Calculated properties

Crystal & Symmetry & Functional & Remark & Magnetic moment per atom [μB/atom] \\
\hline
K$_3$NdO$_8$V$_2$ & P2$_1$/m, monoclinic & DFT (r2SCAN) & 4f moments left out & 0.0 \\
B$_4$GaSiTa$_4$ & P2/c, monoclinic & DFT (r2SCAN) & - & 0.0 \\
Bi$_2$CdS$_4$ & Fd$\bar{3}$m, cubic & r²SCAN+rVV10 & - & 0.0 \\
S$_{16}$SrZn$_{15}$ & Pmn2$_1$, orthorhombic & r²SCANh & - & 0.0 \\
Cs$_2$Ge$_3$K$_2$O$_{15}$SiTa$_2$ & P1, triclinic & DFT (r2SCAN) & - & 0.0 \\
Bi$_3$S$_2$Sb$_2$ & R$\bar{3}$m, rhombohedral & r²SCAN+rVV10 & - & 0.0 \\
Li4CaO & P4/nmm & DFT (r2SCAN) & - & 0.0 \\
SnGeSeS & Pmc21 & optB86b-vdW & - & 0.0 \\
N$_{20}$Nb$_{12}$Ta$_7$ & P$\bar{6}$m2, hexagonal & DFT-PBEsol & - & 0.0 \\
Bi$_2$O$_4$Sr & I4/mmm, tetragonal & DFT (r2SCAN) & - & 0.0 \\
Hf$_3$Po$_2$Ti & Pmma, orthorhombic & r²SCAN+D4 & - & 0.0 \\
K$_5$(CN$_2$)$_2$(NH$_2$) & Pccn, orthorhombic & r²SCAN+rVV10 & - & 0.0 \\
Dy$_6$Ni$_{16}$Si$_7$ & Fm$\bar{3}$m, cubic & DFT (r2SCAN) & 4f moments left out & 0.0 \\
Au$_3$Mo$_7$PdTa & C2/m, monoclinic & DFT (r2SCAN) & - & 0.0 \\
Co$_9$TiW$_2$ & R$\bar{3}$m, rhombohedral & DFT (r2SCAN) & - & 0.4 \\
O$_{25}$P$_5$Si$_6$ & P1, triclinic & DFT (r2SCAN) & the magnetic order is undecided & 0.0 \\
F$_7$GaZr & Cmme, orthorhombic & DFT (r2SCAN) & - & 0.0 \\
CaWN2 & P21/m & DFT (r2SCAN) & - & 0.0 \\
GdAl23Ge6O48 & Pm & PBE0 & the magnetic order is undecided & 0.1 \\
Cu$_2$HfO$_4$Sr & P2/c, monoclinic & DFT (r2SCAN) & - & 0.0 \\
cubic perovskite sodium magnesium trifluoride & - & DFT (r2SCAN) & - & 0.0 \\
K$_2$S$_4$Se & P2$_1$2$_1$2$_1$, orthorhombic & HSE06+D3 & - & 0.0 \\
Mg$_{39}$O$_{40}$Pb & C2/m, monoclinic & DFT (r2SCAN) & - & 0.0 \\
AlO$_2$Pt & R$\bar{3}$m, rhombohedral & DFT (LDA) & - & 0.0 \\